Simulation summary

[HSE06] FeP₄, (110)-oriented film, thickness of about 9 Å, with substitution of the outermost P by Sb: calculated direct band gap = 1.426 eV